Task: estimate the r2SCAN+rVV10 on rescaled r2SCAN geometries result for H at a vacancy trap site in Ti (titanium) [P6₃/mmc] (H coordinated by 5 Ti, vacancy formation energy included, H referenced to gas-phase H₂) (remark: not checked against measurements).
Answer: solution energy (without zero-point energy) 1.57 eV and solution energy (with zero-point energy from r2SCAN) 1.63 eV

Q: What does r2SCAN+rVV10 on r2SCAN geometries give for an excess Sb atom dissolved in porous OSG (SiCOH) at two methyl groups per three Si (charge state +1, EF at midgap, averaged over the lowest-energy site of each cell) (remark: not checked against measurements; the glass is a bond-switching model)?
A: The solution energy (against bulk Sb) is 2.82 eV and the solution energy (against a free Sb atom) is 0.03 eV.

Q: What does RPBE on r2SCAN geometries give for Hf at the Sc position in Al₃Sc (scandium trialuminide) [Pm3̄m] (chemical potentials bounded by the elemental phases or spontaneous vacancy formation, competing compounds not considered) (remark: not checked against measurements)?
A: The solution energy (Al-rich, Hf from bulk Hf) is -1.53 eV and the solution energy (Sc-rich, Hf from bulk Hf) is 0.22 eV.

Task: estimate the RPBE on rescaled r2SCAN geometries result for Cl trapped at a vacancy of Ti in TiN [Fm-3m] (Cl next to 6 N and 4 Ti, including the vacancy's formation, Cl taken from Cl2 gas, removed Ti referred to the pure element) (remark: not checked against measurements).
Answer: solution energy (without zero-point energy) 8.79 eV and solution energy (with zero-point energy from r2SCAN) 8.84 eV

Task: estimate the r2SCAN+rVV10 on rescaled r2SCAN geometries result for a H interstitial defect in WN (tungsten mononitride) [Pm3̄m] (energetically preferred site, H with 6 neighboring W, referenced to H₂ gas) (remark: not checked against measurements).
Answer: solution energy (without zero-point energy) 0.08 eV and solution energy (with zero-point energy from r2SCAN) 0.08 eV

Q: What does RPBE on r2SCAN geometries give for Au at the Ta position in TaC (tantalum carbide) [Fm3̄m] (remark: not checked against measurements)?
A: The solution energy (against bulk Au and bulk Ta) is 6.66 eV.

Task: estimate the RPBE on r2SCAN geometries result for Na at the Al position in TiAl₃ (titanium trialuminide) [I4/mmm] (lowest of the nonequivalent sites, elemental-reference or zero-vacancy-energy bounds for the rich limits, equilibrium with other compounds disregarded) (remark: not checked against measurements).
Answer: solution energy (Ti-rich, Na from bulk Na) 2.04 eV and solution energy (Al-rich, Na from bulk Na) 2.56 eV

Q: What does RPBE on r2SCAN geometries give for Ru on C's site in V2AlC [P63/mmc] (remark: not checked against measurements)?
A: The solution energy (against bulk Ru and diamond) is 5.33 eV.

Task: estimate the RPBE on r2SCAN geometries result for Ag at the Ru position in RuAl (ruthenium aluminide) [Pm3̄m] (remark: not checked against measurements).
Answer: solution energy (against bulk Ag and bulk Ru) 0.62 eV

Task: estimate the PBEsol on r2SCAN geometries result for an extra In atom in amorphous W2N (relaxed from the largest voids, mean over sites) (remark: not checked against measurements; a learned potential made the glass; the glass settled further at some sites).
Answer: solution energy (against bulk In) 0.89 eV

Task: estimate the RPBE on r2SCAN geometries result for an added Ru atom in a-Cu₅₀Zr₅₀ (seeded in the largest open-volume sites and relaxed, site-averaged) (remark: not checked against measurements; a learned potential made the glass).
Answer: solution energy (against bulk Ru) -0.52 eV

Q: What does r2SCAN+rVV10 give for one H2 molecule in a-C:H with a hydrogen content of 36 at.% (simulation cell C₉₆H₅₄) (guest in the most stable position of one cell, its centre 2.58 Å from the nearest atom of the empty glass, nearest guest–host pair H–H at 2.43 Å) (remark: not checked against measurements; the glass is a bond-switching model)?
A: The solution energy (from the free gas, negative if bound) is -0.16 eV and the zero-point correction to the solution energy is 0.05 eV.

Q: What does PBEsol on r2SCAN geometries give for a Co interstitial defect in Mo₂N (dimolybdenum nitride) [I4₁/amd] (remark: not checked against measurements; the host's order may not be its lowest; the perfect host can distort, which makes this less sure; a lower, rearranged form of the interstitial may be missing)?
A: The solution energy (against bulk Co) is 2.51 eV.

Task: estimate the RPBE on rescaled r2SCAN geometries result for carbon trapped by the aluminum vacancy in Ni₃Al (trinickel aluminide) [Pm3̄m] (6 Ni around C, vacancy creation plus C insertion, diamond and elemental Al reservoirs) (remark: not checked against measurements; run without spin, though r2SCAN would give the crystal moments).
Answer: solution energy (without zero-point energy) 3.00 eV

Task: estimate the DFT (r2SCAN) result for an extra Bi atom in organosilicate glass (SiCOH), CH₂ bridge fraction 25% (charge state +3, EF at midgap, averaged over the lowest-energy site of each cell) (remark: not checked against measurements; the glass is a bond-switching model).
Answer: solution energy (against bulk Bi) 8.90 eV and solution energy (against a free Bi atom) 6.62 eV

Task: estimate the DFT (r2SCAN) result for an interstitial metal atom, Sb, in a-SiN:H with hydrogen concentration of 20 at.% (defect charge 0, energetically preferred site of each cell, arithmetic mean over cells) (remark: not checked against measurements; the glass is a bond-switching model).
Answer: solution energy (against bulk Sb) 1.82 eV and solution energy (against a free Sb atom) -0.72 eV

Q: What does HSE06 on r2SCAN geometries give for an added In atom in a-Si₂N₂O (defect charge 0, energetically preferred site of each cell, arithmetic mean over cells) (remark: not checked against measurements; a learned potential made the glass; charge or spin leaves the guest in some cells; the guest binds to a flaw of the glass in some cells)?
A: The solution energy (against a free In atom) is -0.17 eV.

Q: What does r2SCAN+rVV10 give for one Ar atom in Si₂₂C₂₂O₃₃H₆₆ model of organosilicate glass (SiCOH) with a methyl-to-silicon ratio of 1 (min.-energy site, 1 cell, d(center–nearest atom) = 2.39 Å in pristine glass, min. contact d(Ar···H) = 2.73 Å) (remark: not checked against measurements; the glass is a bond-switching model)?
A: The solution energy (from the free gas, negative if bound) is -0.18 eV and the zero-point correction to the solution energy is 0.01 eV.

Q: What does HSE06 on r2SCAN geometries give for an interstitial Cu in organosilicate glass (SiCOH) with a methyl-to-Si ratio of 1 (charge state -1, EF at midgap, averaged over the lowest-energy site of each cell) (remark: not checked against measurements; the glass is a bond-switching model)?
A: The solution energy (against a free Cu atom) is 0.91 eV.

Task: estimate the PBEsol on r2SCAN geometries result for interstitial In in amorphous SiBCN containing 8% H (charge state +1, EF at midgap, averaged over the lowest-energy site of each cell) (remark: not checked against measurements; the glass is a bond-switching model; the guest binds to a flaw of the glass in some cells; the glass settled further in some cells; this method may prefer other sites).
Answer: solution energy (against bulk In) 0.50 eV and solution energy (against a free In atom) -2.23 eV

Q: What does DFT (r2SCAN) give for an added Al atom in a-Zr₄₁Si₁₁N₄₈ (seeded in the largest open-volume sites and relaxed, site-averaged) (remark: not checked against measurements; a learned potential made the glass; the glass settled further at some sites)?
A: The solution energy (against bulk Al) is -0.07 eV.

Q: What does r2SCAN+rVV10 on r2SCAN geometries give for an added K atom in a-Al₃O₃N (charge state +1, EF at midgap, averaged over the lowest-energy site of each cell) (remark: not checked against measurements; a learned potential made the glass; the glass settled further in some cells)?
A: The solution energy (against bulk K) is -0.30 eV and the solution energy (against a free K atom) is -1.22 eV.

Task: estimate the PBEsol on rescaled r2SCAN geometries result for hydrogen trapped by the aluminum vacancy in RhAl (rhodium aluminide) [Pm3̄m] (H coordination: 2 Rh + 1 Al, incl. E_f of the Al vacancy, μ_H from H₂(g), μ_Al from elemental Al) (remark: not checked against measurements).
Answer: solution energy (without zero-point energy) 2.35 eV and solution energy (with zero-point energy from r2SCAN) 2.38 eV

Q: What does DFT (r2SCAN) give for an added Ru atom in a-Ru₇₀Ta₃₀ (seeded in the largest open-volume sites and relaxed, site-averaged) (remark: not checked against measurements; a learned potential made the glass)?
A: The solution energy (against bulk Ru) is 0.16 eV.